First-principles data

DFT-HSE06 gives PbHfS₃ in Pnma, No. 62 a computed Eg^dir of 2.17 eV.

DFT-HSE06 predicts that YScSi₂O₇ in C2, No. 5 has a computed Eg^dir of 6.78 eV.

DFT-HSE06 predicts that cryolite-type sodium aluminum hexahydride has a computed Eg^dir of 4.01 eV.

DFT-HSE06 gives RbAuI₄ in P2₁/c, No. 14 a computed Eg^dir of 1.68 eV.

DFT-PBE predicts that Rb₃I₂Cl₃ in Cmcm, No. 63 has a computed Eg^dir of 2.39 eV.

r2SCAN+rVV10 predicts that CsRbCr2Br6 in P21 has a computed Eg^dir of 1.31 eV.

DFT-HSE06 predicts that GeOS in Pmc2₁, No. 26 has a computed Eg^dir of 4.42 eV.

DFT-HSE06 predicts that Lu₃SeSF₅ in P6₃mc, No. 186 has a computed Eg^dir of 3.24 eV.

DFT-HSE06 predicts that CsKSe in Pnma, No. 62 has a computed Eg^dir of 2.99 eV, a ρ of 3.54 g/cm³ and an E_compound − E_competing phases of -9 meV/atom.

DFT-HSE06 predicts that RbAuTiTe₃ in P2₁/m, No. 11 has a computed Eg^dir of 0.47 eV.

r2SCAN+rVV10 predicts that K₂BeZnAs₂ in Pmmn, No. 59 has a computed Eg^dir of 1.16 eV.

DFT-HSE06 predicts that Cr₂OCl₂ in Fddd, No. 70 has a computed Eg^dir of 4.24 eV and a ρ of 3.29 g/cm³.

DFT-HSE06 predicts that Lu2HgTe4 in P-3m1 has a computed Eg^dir of 0.59 eV.

r2SCAN+U gives FeVWO₇ in R3, No. 146 a computed Eg^dir of 2.88 eV.

r2SCAN+U gives CrSb₃O₆ in R3m, No. 160 a computed Eg^dir of 2.23 eV.

HSEsol gives Cs₂MgHgF₆ in P6₃/mmc, No. 194 a computed Eg^dir of 4.00 eV, a computed electronic band gap Eg with SOC included of 3.88 eV, a ρ of 5.90 g/cm³ and an E_compound − E_competing phases of -4 meV/atom.

DFT-HSE06 predicts that Cs₂HgNi₂S₄ in Fmmm, No. 69 has a computed Eg^dir of 2.05 eV.

DFT-PBE gives MgInBr₃ in Pnma, No. 62 a computed Eg^dir of 2.56 eV.

DFT-HSE06 predicts that potassium tetraselenotungstate (K₂WSe₄) in Fd-3m, No. 227 has a computed Eg^dir of 3.07 eV.

DFT-r2SCAN gives Cs₂CoH₅ in Fmm2, No. 42 a computed Eg^dir of 0.69 eV.

DFT-HSE06 gives ullmannite-type IrSbSe in P213 a computed Eg^dir of 2.07 eV.

DFT-HSE06 gives Cs₃As₂Cl₉ in P-3m1, No. 164 a computed Eg^dir of 3.21 eV.

DFT-HSE06 predicts that Rb₂K₂PdH₄ in I4/mmm, No. 139 has a computed Eg^dir of 2.04 eV.

DFT-r2SCAN gives TlAlO₂ in R32, No. 155 a computed Eg^dir of 3.31 eV.

DFT-HSE06 gives trifluorosilane (SiHF₃) in Cmc2₁, No. 36 a computed Eg^dir of 10.13 eV.

DFT-HSE06 predicts that AgIn₃Sb₂Te₂ in Cm, No. 8 has a computed Eg^dir of 0.17 eV.

DFT-HSE06 predicts that InRe₃Se₄Br₂ in P-1, No. 2 has a computed Eg^dir of 1.90 eV.

DFT-HSE06 predicts that PrTaO4 in P2/c (remark: 4f levels left out) has a computed Eg^dir of 6.05 eV.

DFT-HSE06 gives Hf(AsO₄)Cl in P-1, No. 2 a computed Eg^dir of 5.00 eV.

r2SCANh predicts that Tl3NbS4 in I-43m has a computed Eg^dir of 3.33 eV, a computed electronic band gap Eg with SOC included of 2.76 eV, a ρ of 6.00 g/cm³ and an E_compound − E_competing phases of -55 meV/atom. Measurements on it find an optical gap of 2.5 eV (optical transmittance edge).

DFT-HSE06 gives BaSb in P-62m a computed Eg^dir of 1.16 eV.

DFT-r2SCAN gives Rb₃₄Sr₇S₂₄ in P1, No. 1 a computed Eg^dir of 2.62 eV.